Simulation summary

With rev-vdW-DF2, we obtain for the reaction SiHF* → SiF* + H* on Si-terminated tetragonal MoSi2(112) (remark: this method missed its lab check; the surface itself rearranges) an intrinsic activation energy of the surface step, from the adsorbed reactant of 0.64 eV. With RPBE, we obtain for the Σ3 (110)/(114)[1-10] asymmetric tilt grain boundary in fluorite NiSi2 (remark: not checked against measurements; the cut leaves faces that lie above the crystal's plain ones) a work of separation of 1.66 J m-2. Calculations on the SiCl3I(a) → SiCl2I(a) + Cl(a) step on the C49-TiSi2(021) slab terminated by Si (bulk cell with a < c < b) with harmonic transition-state theory on rev-vdW-DF2 (remark: this method missed its lab check on barriers) yield a log10 of the rate constant of the forward reaction in s⁻¹ at 200 °C of 7.1, a log10 of the rate constant of the forward reaction in s⁻¹ at 300 °C of 8.1, a log10 of the rate constant of the forward reaction in s⁻¹ at 400 °C of 8.7 and a log10 of the reaction probability per gas-surface collision at 300 °C of -5.3. With RPBE-D3//r2SCAN+rVV10, we obtain for HfCl4 adsorbed on amorphous SiO2 with 4.1 OH per nm² (coverage 0.69 per nm², intact) (remark: the same calculation in r2SCAN+rVV10 missed its lab check; distant slab atoms move, so it may depend on the cell's size; one small patch, and a learned potential made the glass; the surface is metastable, as it has a lower form) an adsorbate binding energy E_b (more negative = stronger binding) of -0.92 eV. Calculations on the reaction Si-O + H2O → Si-OH + H-O of one molecule with one Si-O bond in a-SiO_x with x = 1.5 (simulation cell: Si44O66) (at a typical Si–O–Si linkage of 156°, breaking bond 1.63 Å, target Si bonded to 4 O, leaving O to 2 Si) with PBE0-D3(BJ) on r2SCAN+rVV10 geometries (remark: the same calculation in r2SCAN+rVV10 missed its lab check on reaction energies; the glass is a bond-switching model) yield a ΔE_r with respect to the isolated gas molecule and the empty glass host (exothermic if < 0) of 0.48 eV. Calculations on the gas-phase dissociative ionization e⁻ + HfEt(NMe2)2 → Hf(NMe2)2⁺ + C2H5 + 2 e⁻ with r2SCAN-D4//ωB97X-D3(BJ) (remark: not checked against measurements) yield an E_th (thermochemical, 0 K) of 8.35 eV. Calculations on an O atom (bonded to 1 In and 3 Zn; 3.43 Å from the defect) at an O vacancy (charge 0; the missing O was bonded to 3 In and 1 Zn; nearest metals Zn at 1.6 Å, In at 1.6 Å, In at 2.3 Å, In at 2.5 Å and Ga at 3.6 Å) in amorphous InGaZnO4 with r2SCAN (remark: not checked against measurements; a learned potential made the glass; with the core hole its sign may differ) yield an O 1s XPS binding energy shift (initial-state approximation) referenced to the mean of all O sites in the defect-free film of -0.13 eV and an initial-state chemical shift of the O 1s XPS binding energy from the same atom's defect-free value of -0.02 eV. Calculations on gaseous NiF(OH) (name: fluoro(hydroxo)nickel) with PBE0-D3(BJ)//ωB97X-D3(BJ) (remark: not checked against measurements) yield a vertical ionization energy of 10.98 eV, an adiabatic ionization potential of 10.81 eV, a vertical electron affinity EA_v of 1.61 eV, an electron affinity (adiabatic) of 1.80 eV and a VDE of the anion of 2.03 eV. Calculations on a vacancy of Si next to interstitial H in zinc-blende SiGe (F-43m) (an ordered alloy, charge -3, atom: Ge with 3 Si at 2.42 to 2.43 Å, 2.0 Å from the defect) with PBEsol ΔSCF on r2SCAN geometries (remark: such values missed their lab check; one k-point can split like atoms by about 0.3 eV) yield a binding-energy shift of the Ge 2p photoemission peak from its position in the defect-free material of -1.46 eV. With r2SCAN with HSE06 band edges, we obtain for a P_O center in ZnO (zinc monoxide) (growth conditions chosen to minimise the dopant's formation energy, chemical potentials of -0.73 eV (P) and -3.28 eV (O) referenced to the elements) (remark: an unsure finite-size correction; not checked against measurements) a formation energy in the +4 charge state with the Fermi level at the valence band maximum of -2.40 eV and a formation energy in the +3 charge state with the Fermi level at the valence band maximum of -1.08 eV. Calculations on rock salt GaN with Sc on 8.33% of the cation sites (stress-free, one quasi-random Ga44Sc4N48 cell) with PBEsol (remark: the same calculation in r2SCAN+rVV10 missed its lab check) yield a ΔE relative to wurtzite of 705.9 meV per formula unit. Calculations on a Zn_Pt center in Pt (platinum) with PBEsol (remark: this method missed its lab check) yield a ΔE_f at a hydrostatic volume change ΔV/V_0 = -1.5% of -53 meV, a ΔE_f at a hydrostatic volume change ΔV/V_0 = +1.5% of 46 meV, a formation energy shift under -2% in-plane biaxial strain on (111) of -48 meV, a formation energy shift under +2% in-plane biaxial strain on (111) of 62 meV, a ΔE^f (σ ∥ [100], ε = -1%) of -6 meV and a ΔE^f (σ ∥ [100], ε = +1%) of 5 meV. With ωB97M-V/SMD//B3LYP-D4 with 12 explicit outer waters, we obtain for the neutral complex [Ta(HPO4)(OH)3(H2O)2] in water (octahedral, singlet, ligand bound by 1 phosphoryl O, protonated at phosphoryl O; ligand, in any protonation state: phosphate) a net intrinsic atomic orbital charge of the outer-sphere water molecules of 0.20 e. With DD-r2SCAN, we obtain for a Ca_Ga center in GaN (gallium mononitride) (lowest-energy structure taken separately for each charge) (remark: not checked against measurements) a V_rel (q = +1, E_F = VBM) of 12.2 Å^3, a ΔV_rel (q = +1, E_F = E_C) of 18.2 Å^3, a gradient of formation energy against tensile biaxial strain, (001) plane, charge +1, p-type limit (E_F at VBM) of -293 meV/%, a lowest slope of formation energy vs. tensile strain among defect orientations, uniaxial stress along [100], charge +1, Fermi level at the valence band maximum of -99 meV/% and a max. dE_f/dε over orientations (uniaxial stress ∥ [100], tensile ε > 0, q = +1, E_F = E_VBM) of -97 meV/%. Calculations on the surface reaction CH3CH(C)CH3* → CH3C(C)CH3* + H* on the Al-terminated γ-TiAl(110) surface with harmonic transition-state theory on RPBE//rev-vdW-DF2 yield a log10 of the rate constant of the forward reaction in s⁻¹ at 200 °C of 4.8, a log10 of the rate constant of the forward reaction in s⁻¹ at 300 °C of 6.4, a log10 of the rate constant of the forward reaction in s⁻¹ at 400 °C of 7.4 and a log10 of the reverse rate constant in s⁻¹ at 300 °C, per site at unit coverages of 5.6. Calculations on W3CoB3 (Cmcm) (r2SCAN structure, axes a < b < c) with HSE06 yield an average carrier speed at the Fermi level of 4.56 ×10⁵ m/s.